Calculated properties

r²SCAN on HSE06 geometries gives a F_O-F_O pair in corundum (aluminum oxide) (charge +1, spin 1/2, about C2 symmetry, nucleus: O with 4 Al at 1.86 to 2.03 Å, 1.86 Å from the atom with the most spin, mean of 2 alike) (remark: this charge is never the stable one; in a test radical the isotropic part was over 25% off the all-electron value) a ¹⁷O A_iso of -65.2 MHz and an anisotropic part b of the ¹⁷O hyperfine interaction (A∥ = a_iso + 2b) of -4.22 MHz. r2SCAN predicts that nickel trialuminide (Pnma) (cementite structure with lattice parameters c < a < b, uniaxial tensile stress in the [001] direction, transverse stresses relaxed) has a Ni-Al bond length (most elongated bond of this type) under a tensile strain of 0% of 2.673 Å, a Ni-Al bond length (most elongated bond of this type) under a tensile strain of 1% of 2.705 Å, a Ni-Al bond length (most elongated bond of this type) under a tensile strain of 2.5% of 2.752 Å, a Ni-Al bond length (most elongated bond of this type) under a tensile strain of 5% of 2.837 Å, a Ni-Al bond length (most elongated bond of this type) under a tensile strain of 7.5% of 2.932 Å and a Ni-Al bond length (most elongated bond of this type) under a tensile strain of 10% of 3.039 Å. r²SCAN on r²SCAN+rVV10 geometries predicts that a surface W atom (bonded to O and 10 W, and to Cl of the adsorbate; 1.2 Å below the adsorbate-free surface's top heavy atom; one of 3 alike) beside the adsorbed product of the step HfCl4 → HfCl3* + Cl* on W(110), with half a layer of O in threefold hollows (2×1) (coverage 0.88 per nm²) (remark: the product may have lower forms) has a ground-state Bader charge of W of 0.50 e, a Bader atomic charge q(W) in the core-hole final state, hole charge counted of -0.05 e and a difference between the highest and lowest initial-state W 4f7/2 shifts of like atoms of 0.15 eV. r²SCAN+rVV10 gives the band of the O-H stretch of hydrogen-bonded OH bonded to Si (the 3rd highest in wavenumber of 3 such; one mode per cell) at the reacting site after the step O-H* + SiMe3(OMe) → O-SiMe2(OMe)* + CH4 on amorphous SiO2 with 4.1 OH per nm² (1.5 nm² cell) (remark: one small patch, and a learned potential made the glass; the product may have lower forms) a mean bond length ⟨r⟩ of the stretching bonds of 0.991 Å, a Cartesian force constant of the bonded pair projected onto the bond axis of 36.3 eV/Å² and a H···O hydrogen-bond length of 1.66 Å. r²SCAN+rVV10 gives a shorted capacitor of tetragonal (P4mm) PbZr0.5Ti0.5O3 (001) between Ir(001) electrodes (16 cation planes thick, ending in (Zr,Ti)O2 below and PbO above, ordered alloy, fcc Ir strained to fit the film, abrupt single-domain model, polarized toward the top interface, planes counted from the interface that the polarization points away from) (remark: not checked against measurements) an electronic density of states D(E_F) in cation layer 1 of 0.071 per eV per cation, an electronic density of states D(E_F) in cation layer 2 of 0.0028 per eV per cation, an electronic density of states D(E_F) in cation layer 3 of 0.00078 per eV per cation, an electronic density of states D(E_F) in cation layer 4 of 0.00010 per eV per cation, an electronic density of states D(E_F) in cation layer 5 of 1.8e-05 per eV per cation and an electronic density of states D(E_F) in cation layer 6 of 6.7e-06 per eV per cation. r²SCAN with half a core hole gives a hydroxyl's O at interstitial H (charge +1) in a-In–Ga–Zn–O with cation ratio In:Ga:Zn = 1:3:2 (remark: such values missed their lab check; a learned potential made the glass; some sites include a lasting rearrangement of the glass) a mean O K-edge onset energy of the 3 sites coordinated by 1 Ga and 2 Zn (at a cross section of 0.25 Mb, 1 eV broadening, aligned to the experimental ZnO peak) of 534.30 eV, a mean O K-edge onset energy of the 6 sites coordinated by 1 In and 1 Ga (at a cross section of 0.25 Mb, 1 eV broadening, aligned to the experimental ZnO peak) of 533.64 eV, a mean O K-edge absorption onset over the 4 sites bonded to 1 In, 1 Ga and 1 Zn (cross-section threshold 0.25 Mb, 1 eV broadening, calibrated to the measured ZnO peak) of 533.78 eV, a mean O K-edge onset energy of the 3 sites coordinated by 1 In and 1 Zn (at a cross section of 0.25 Mb, 1 eV broadening, aligned to the experimental ZnO peak) of 533.52 eV, a mean O K-edge onset energy of the 5 sites coordinated by 1 In and 2 Zn (at a cross section of 0.25 Mb, 1 eV broadening, aligned to the experimental ZnO peak) of 533.48 eV and a center of gravity of the O K-edge absorption from 528 to 548 eV (mean of 35 sites, 1 eV broadening, energy scale calibrated to the measured ZnO peak) of 540.18 eV. PBEsol on r²SCAN geometries gives Zn_i in titanium (P6_3/mmc) (remark: not checked against measurements; it pushes an atom of Ti off its site) a solution energy of Zn relative to bulk Zn of 1.88 eV. PBEsol gives a N_Se-Ta_W pair in 2H-tungsten diselenide (2H polytype, at the measured lattice, charge 0, Cs symmetry, local vibrational mode: the 3rd highest of 4) a ν_harm of 563 cm⁻¹.